Computed values

When a (301) slab of Nb4O (niobium oxide) (I4/mmm) is calculated with r²SCAN, the surface energy is 2.15 J/m2.
We ran r²SCAN on the (001) surface of BaCo2Si2 (I4/mmm) (no spin) and found that its work function is 1.66 eV.
We ran r²SCAN on Hf4Al3Ge5 (hafnium aluminum germanide) (Pmm2) and found that its energy of formation is -0.50 eV/atom.
When Ta2Ga2N (tantalum gallium nitride) (P63/mmc) is calculated with r²SCAN, the bulk modulus is 186 GPa.
When Hf24In7Ga8B24 (P321) (temperature: 1000) is calculated with PET-MAD, by classical dynamics, the mean linear thermal expansion from 300 K to 1000 K in dynamics under a universal potential is 10.1 10⁻⁶/K.
We ran HSE06 on Sr2MoH6 (strontium molybdenum hydride) (R-3m) and found that its energy of formation is -0.39 eV/atom.
We ran r²SCAN on Ba8Hf3Ta4O24 (barium hafnium tantalum oxide) (I4/mmm) and found that its computed band gap is 2.82 eV.
We ran BEEF-vdW, on RPBE's structures on a (0001) slab of Zr24Ti8InPb18C16As (P3m1) (slab: large) and found that its adsorption energy of OH by BEEF-vdW is 0.69 eV.
When Sr7BeTa32O88 (strontium beryllium tantalum oxide) (P3) is calculated with r²SCAN, the net moment is 0.00 μB/atom.
When Co4Ga3Ge (cobalt gallium germanide) (R-3m) is calculated with r²SCAN, the energy of formation is -0.12 eV/atom.
When NaReO3 (sodium rhenium oxide) (Pm-3m) is calculated with PBEsol, the bulk modulus is 231 GPa.
When Gd7HfV7SiO32 (I222) is calculated with harmonic phonons (r2SCAN, with PBEsol+U's Born charges), the lowest optical phonon at Γ (negative if imaginary) by r2SCAN is 50 cm⁻¹, the highest phonon at Γ without the LO shift by r2SCAN is 959 cm⁻¹, the lowest phonon among the waves that double the cell (negative if imaginary) by r2SCAN is 36 cm⁻¹, the most imaginary phonon (negative, or 0 if there is none) by r2SCAN is 0 cm⁻¹, the top of the phonon spectrum by r2SCAN is 993 cm⁻¹ and the mean phonon frequency by r2SCAN is 388 cm⁻¹.
We ran r²SCAN on KTi4Ta14Re16Bi4 (P4/mmm) and found that its mean surface energy of the equilibrium shape is 0.70 J/m², its share of the equilibrium shape on its main form of face is 81 %, its flatness of the equilibrium shape is 8.11, its elongation of the equilibrium shape is 1 and its sphericity of the equilibrium shape is 0.49.
We ran r²SCAN on a (0001) slab of lithium niobite (LiNbO2) and found that its ionization energy is 1.30 eV.
When LiCoV4O8 (lithium cobalt vanadium oxide) (F-43m) is calculated with r²SCAN, the computed band gap is 0.00 eV.
We ran r²SCAN on calcite-type ZnCO3 and found that its energy of formation is -1.57 eV/atom. Experimentally, ZnCO3 (R-3c) has a formation enthalpy of -810.7 kJ/mol, or -1.68 eV/atom (298 K).
We ran r²SCAN on a (110) slab of FeCoB8 (iron cobalt boride) (P2/m) and found that its work function is 4.93 eV.
We ran PBEsol on Sn2WO5 (tin tungsten oxide) (C2/m) and found that its density is 6.31 g/cm³ and its energy above competing phases is 71 meV/atom.
We ran r²SCAN on a (11-1) slab of Ti3TaOs5Ge (titanium tantalum osmium germanide) (P21/m) and found that its surface energy is 2.87 J/m2.
We ran r²SCAN on CsAgHfTeS2 (P21/m) and found that its volume is 28.2 Å³/atom.
When Cu3ScTe3 (copper scandium telluride) (Imm2) is calculated with r2SCAN+rVV10, the density is 6.12 g/cm³, the energy above competing phases is 94 meV/atom and the cohesive energy is 3.91 eV/atom.
We ran r2SCAN+rVV10 on a (111) slab of Hg(NO3)2 (Pa-3) and found that its semilocal ionisation energy is 8.21 eV and its semilocal electron affinity is 5.64 eV.
When AuInO2 (R-3m) is calculated with r2SCAN+rVV10, the bulk modulus is 146 GPa.
When LaTi26Tc27 intermetallic (Pm-3m) is calculated with r²SCAN, the density is 8.29 g/cm³, the energy above competing phases is 35 meV/atom, the cohesive energy is 5.94 eV/atom and the states at Fermi level is 0.78 per eV per atom.